DFT results

(101) surface of α-cristobalite SiO$_{2}$ with a single-silanol density of 4.9 nm⁻², O atom (in C4H12NO3Si; bonded to C and O) of the adsorbed product of the step O-SiMe2(NMe2)* + O3 → O-SiMe2(NMeCH2-OOOH)* (earlier: SiMe2(NMe2)2 binds at O-H and loses NMe2 as HNMe2), adsorbed at a surface density of 0.61 × 10¹⁴ per cm² by PBEsol ΔSCF on r2SCAN+rVV10 geometries (remark: its lab check passed, but had no case like this; the product may have lower forms; less sure, as electrons probably drifted into a level that the hole pulls down) → binding energy E$_{b}$ of the oxygen 1s level with respect to the vacuum level of the surface without adsorbates (calibrated to one measured line) 539.44 eV, O 1s binding energy shift relative to the substrate peak 1.49 eV
A-lanthanum sesquioxide, phosphorus on the oxygen site (PO), Wyckoff site 2d, coordinated by 4 La and 3 O at an average distance of 2.60 Å, under the growth conditions most favorable to the defect, Δμ_P = -0.62 eV and Δμ_O = -4.12 eV by r2SCAN with HSE06 band edges (remark: an unsure finite-size correction; not checked against measurements) → defect formation energy at the valence band maximum (q = +5) -11.22 eV
clean W(110) surface, reaction Si2Cl6 → Si2Cl5* + Cl*, supercell area of 1.13 nm² by RPBE//r2SCAN+rVV10 (remark: r2SCAN+rVV10 missed its lab check on barriers; a lower, reacted state exists) → activation barrier from the adsorbed state 0.27 eV
gas-phase dissociation HfF4(OMe2) → HfF3(OMe2) + F by PBE0-D3(BJ)//ωB97X-D3(BJ) (remark: not checked against measurements) → bond dissociation energy at 0 K 6.85 eV
monoclinic HfO2 (P21/c), Ti migration by the interstitial mechanism, path: the lowest for long-range travel along one line, charge +4 by PBEsol (remark: not checked against measurements) → E$_{mig}$ 2.38 eV
diamond cubic Si (Fd-3m), Ge on Si's site next to interstitial Si, charge +1, spin 1/2, about Cs symmetry by DD-PBE0 on HSE06 geometries (remark: this charge is never the stable one) → combined contribution of all germanium atoms to the net spin magnetisation 0.02 electrons, combined contribution of all silicon atoms to the net spin magnetisation 0.98 electrons
bis(N,N'-diisopropylacetamidinato)nickel adsorbed on hydroxylated α-Al2O3(0001), with 15.3 bridging OH per nm², molecular adsorption, coverage 0.73 nm⁻² by r2SCAN+rVV10 (remark: not checked against measurements) → adsorption energy, negative when adsorption is favourable -1.31 eV
the aqueous cleavage of the Si-O bond of Si(OSiH3)F2-OSiH3 (a cluster model of SiO2) by H3PO4, 3 further explicit waters, etchant at 1 mol/L, associative path by ωB97M-V/C-PCM//B3LYP-D4 (remark: this method missed its lab check) → effective activation Gibbs energy at 25 °C (maximum rise above the lowest preceding minimum, reactants included) 61.4 kJ/mol, common logarithm of the transition-state theory (TST) rate per bond per second in 1 molar etchant at 25 °C 2.0
tetragonal (P42/nmc) ZrO$_{2}$ doped with 6.25 at.% Ce (cation basis), epitaxial constraint: polar phase (001), biaxial strain -3%, orientation of lowest energy for this phase, 1 SQS, Zr$_{30}$Ce$_{2}$O$_{64}$ by LDA (remark: not checked against measurements) → shortest edge length of the pseudo-cubic unit cell 4.892 Å, median of the three pseudocubic lattice parameters 5.072 Å, longest cell edge in the pseudocubic setting 5.168 Å
bimolecular gas-phase addition step SiH$_{4}$ + MoO$_{2}$Br$_{2}$ → MoO(SiH$_{3}$)(OH)Br$_{2}$ by transition-state theory with Eckart tunneling on ωB97M-V//ωB97X-D3(BJ) (remark: not checked against measurements; may be far slower at low pressure) → log10 P$_{rxn}$ (per collision, T = 100 °C, high-pressure limit) -28.0, log10 P$_{rxn}$ (per collision, T = 200 °C, high-pressure limit) -23.1, log10 P$_{rxn}$ (per collision, T = 300 °C, high-pressure limit) -19.8, log10 P$_{rxn}$ (per collision, T = 400 °C, high-pressure limit) -17.4
nitrogen incorporated in place of oxygen in an amorphous Ga-Zn-O network (Ga-to-Zn ratio of 5 to 1), at the oxygen site whose three bonds to gallium measured 1.85, 1.85 and 1.89 Å before defect formation by HSE06 (relaxed in HSE06) (remark: a learned potential made the glass; not checked against measurements, and a related check on crystals missed; one site in one model) → (0/+1) defect level below the bottom of the conduction band 0.68 eV, (−1/0) defect level below the bottom of the conduction band 1.84 eV, (−1/+1) defect level above the top of the valence band 2.27 eV, (0/+1) defect level above the top of the valence band 2.85 eV, (−1/0) defect level above the top of the valence band 1.69 eV
amorphous phase of ZrO$_{2}$, one N2 molecule, saddle point at a single cell's diffusion bottleneck, whose center is 1.51 Å from the closest atom of the guest-free glass, closest contact d(N–O) = 2.03 Å by r2SCAN+rVV10 (remark: a learned potential made the glass; for the intact gas, which may also react with the glass; one of the path's saddles is unconfirmed, so the barrier may be too low; a lower path may be missing) → net AIM charge on the molecule -0.28 e, internuclear distance of the molecule's bond 1.132 Å, maximum atomic displacement of the glass 0.84 Å, energy cost of deforming the glass 1.85 eV
O vacancy near the SiO$_{2}$/polar-GaN interfaces, 4.4 Å inside the a-SiO$_{2}$ layer, measured from interface 1 with the Ga-face (0001) of GaN, site bonded to 2 Si atoms by TASK (remark: one site in one model; shallow levels aren't counted; the defect moves or rebonds away from this site) → equilibrium defect charge state across the full band gap of GaN 2 e
4H-polytype SiC(000$\bar{1}$) otherwise covered by H, reaction NH2* → NH* + H* (decomposition of an adsorbed fragment; the group's H moves to a surface C atom that is two bonds from its site) at two neighbouring top atoms (C-NH2 and bare C), surface supercell of 0.98 nm² by r2SCAN+rVV10 (remark: this method missed its lab check on barriers) → forward reaction barrier, E$_{a}$,fwd 1.18 eV, backward reaction barrier 1.55 eV
amorphous InGaZnO4, O atom (bonded to 1 In and 3 Ga; 3.21 Å from the defect) at an O vacancy holding one H (charge +1; as H on metal; the missing O was bonded to 2 Ga and 1 Zn; nearest metals Ga at 1.8 Å, Zn at 2.0 Å, Ga at 2.8 Å, Zn at 3.2 Å and In at 3.3 Å) by LAK on r2SCAN geometries (remark: such values missed their lab check; a learned potential made the glass) → NQCC C_Q for ¹⁷O -3.44 MHz
amorphous phase of Ga$_{2}$O$_{3}$, one H2 molecule, at the saddle point of the hop through one cell's limiting aperture, a ring window of 4 Ga and 4 O atoms, centered 1.56 Å from the closest atom of the undeformed glass, nearest contact H–O 1.94 Å by r2SCAN+rVV10 (remark: a learned potential made the glass; for the intact gas, which may also react with the glass) → highest harmonic frequency from the guest-only partial Hessian 4400 cm⁻¹, rigid-host harmonic frequency ω of guest mode 2 (in descending order of frequency) 1090 cm⁻¹, 3rd highest guest harmonic frequency in the frozen-host approximation 760 cm⁻¹, 4th highest harmonic frequency of the guest (host atoms fixed) 600 cm⁻¹, 5th highest harmonic frequency of the guest (host atoms fixed) 380 cm⁻¹
gas-phase reaction of a free electron with C$_{2}$F$_{5}$CH=CH$_{2}$ to produce the negative ion CF$_{3}$CFCHCH$_{2}$⁻ and one F atom, parent molecule: 3,3,4,4,4-pentafluoro-1-butene by r2SCAN-D4//ωB97X-D3(BJ) (remark: not checked against measurements) → thermochemical threshold at 0 K 2.79 eV
dipalladium silicide (P$\bar{6}$2m), free-standing 0.65 nm thick (11-20) film, 10 atomic layers thick, different top and bottom surfaces, top Pd-terminated and truncated 0.44 Å above the next Pd layer down, conduction along [0001] at 300 K by r2SCAN (remark: not checked against measurements) → ballistic conductance per unit width at E − E$_{F}$ = -0.2 eV 5.23 G₀/nm, ballistic conductance per unit width at E − E$_{F}$ = -0.1 eV 5.41 G₀/nm, ballistic conductance per unit width at E − E$_{F}$ = +0.1 eV 4.03 G₀/nm, ballistic conductance per unit width at E − E$_{F}$ = +0.2 eV 3.48 G₀/nm
perovskite SrHfO3 with 1 Y for Hf and 1 Ta for Hf in 8 formula units, lowest arrangement found, stress-free, space group P-1, pseudocubic axes a ≤ b ≤ c by r2SCAN+rVV10 (remark: this method missed its lab check) → soft-mode wavenumber along a 79 cm⁻¹, frequency of the b-polarised soft phonon 137 cm⁻¹, soft-mode frequency along the c axis 213 cm⁻¹, a-axis soft-mode contribution normalized to the a-axis ionic dielectric constant 0.11, fraction of the b-axis ionic permittivity due to the soft mode 0.11, soft-mode fraction of the ionic dielectric constant along c 0.14
the gas-phase dissociative electron attachment e⁻ + BCl2(OPh) → BCl2⁻ + OPh by r2SCAN-D4//ωB97X-D3(BJ) (remark: not checked against measurements) → thermochemical threshold at 0 K 3.49 eV
gas-phase reaction Ru(C2H5)Cp(CO)2 + Si(NH2)4 → Ru(NH2)Cp(CO)2 + Si(NH2)3(CH2CH3), second reactant: a molecular model of an amino group; surface modeled: silicon nitride by PBE0-D3(BJ)//ωB97X-D3(BJ) (remark: not checked against measurements; another of the model's groups binds in the highest saddle, which may lie too low; part of the path wasn't followed, so the barrier may be higher) → ΔH‡(298 K) relative to separated reactants on the singlet surface 206.6 kJ/mol
2H-molybdenum(IV) telluride, oxygen on the tellurium site (OTe) by r2SCAN+rVV10 with HSE06 band edges → sole stable charge state 0.00 e
overall reaction Ni(PF$_{3}$)$_{4}$(g) + 2 SiH$_{3}$Cl(g) = NiSi$_{2}$(s) + 4 PF$_{3}$(g) + 2 H$_{2}$(g) + 2 HCl(g) by r2SCAN+rVV10//rev-vdW-DF2 (remark: this method missed its lab check, putting depositions too far uphill) → reaction energy without zero-point or thermal corrections 2.79 eV, free energy of reaction, ΔG$_{r}$, at 200 °C and a partial pressure of 1 bar for each gas -0.78 eV, free energy of reaction, ΔG$_{r}$, at 300 °C and a partial pressure of 1 bar for each gas -1.44 eV, free energy of reaction, ΔG$_{r}$, at 400 °C and a partial pressure of 1 bar for each gas -2.11 eV
amorphous In-Ga-Zn-O (In:Ga:Zn = 10:1:1), In atom (bonded to 6 O at 2.09 to 2.43 Å), pristine structure from quench run 2 by LAK on r2SCAN geometries (remark: such values missed their lab check, which had only other elements; a learned potential made the glass) → ¹¹⁵In NQCC (C_Q) 189 MHz
amorphous In-Ga-Zn-O (In:Ga:Zn = 1:3:6), Ga atom (bonded to 5 O at 1.83 to 2.05 Å), pristine structure from quench run 4 by HSE06 on r2SCAN geometries (remark: such values missed their lab check; a learned potential made the glass; the sign means little, as η is near 1) → C_Q(⁷¹Ga) 17.1 MHz
organosilicate glass (SiCOH) with one methyl group to each Si (modelled as Si22C22O33H66), one Ne atom, at one cell's lowest site, centred 2.48 Å from the nearest atom of the undisturbed glass, closest contact Ne to H 2.69 Å by r2SCAN on r2SCAN+rVV10 geometries (remark: not checked against measurements; the glass is a bond-switching model) → solution energy (relative to the free gas, negative if bound) -0.05 eV
polar orthorhombic (Pca21) ZrO2 with Ti on 6.25% of the cation sites, clamped to the polar phase's (111) plane at -1% biaxial strain, in its own lowest orientation, one quasi-random Zr30Ti2O64 cell by r2SCAN+rVV10 (remark: not checked against measurements) → film energy relative to the polar orthorhombic phase (Pca2_1) film 0.0 meV per formula unit
amorphous In-Ga-Zn-O (In:Ga:Zn = 4:2:3), O atom (bonded to 3 In; 3.12 Å from the defect) at interstitial H (charge -1; as H on metal; nearest metals In at 1.8 Å, In at 2.0 Å, Ga at 2.8 Å, Zn at 3.3 Å and Zn at 3.4 Å) by LAK on r2SCAN geometries (remark: such values missed their lab check; a learned potential made the glass; usually not the lowest form at this charge; includes a lasting rearrangement of the glass) → NQCC C_Q for ¹⁷O -3.05 MHz
gallium mononitride, hydrogen–vacancy complex ($\mathrm{H_{i}}$–$\mathrm{V_{Ga}}$), charge +1, spin 3/2, about Cs symmetry, nucleus: Ga with 4 N at 1.93 to 1.95 Å, 1.94 Å from the atom with the most spin by DD-PBE0 on HSE06 geometries (remark: a state with opposed spins is lower; the ground state is unsure) → ⁶⁹Ga quadrupole coupling constant 12.8 MHz, net spin within the atom's Voronoi cell -0.004 electrons
clean MgO(100) surface, F atom (bonded to 2 Mg of the surface) of reacted F2 (split into 2 × F (on Mg)), adsorbed at a surface density of 0.71 × 10¹⁴ per cm² by PBEsol ΔSCF on r2SCAN+rVV10 geometries (remark: not checked against measurements; other products may be lower) → F 1s binding energy shift relative to F bonded to F in gas-phase F$_{2}$ -8.86 eV
clean Si$_{0.5}$Ge$_{0.5}$(100) with the p(2×2) buckled-dimer reconstruction, recoil ejection of Si from the surface, primary knock-on atom Si, 0.88 Å deeper than the outermost atom, 3 Si–Ge bonds to the slab, directed along the normal toward vacuum, 1.22 nm² cell, 0 K by r2SCAN (remark: on a coarse k-mesh that may miss the band edges) → calculated pre-recoil slab bandgap 0.58 eV
Si$_{3}$N$_{4}$/Si(001), Si atom (bonded to 1 N at 1.80 Å and 3 Si at 2.35 to 2.47 Å; 1.3 Å into the Si from the interface) in a stack by r2SCAN ΔSCF on HSE06 geometries (remark: atoms' shifts narrowly missed their lab check; one small model of the interface; the frozen core made Si's shifts 12% too large in test molecules) → core-level shift (CLS) of Si 2p from its mean binding energy at interior sites of the silicon layer 0.78 eV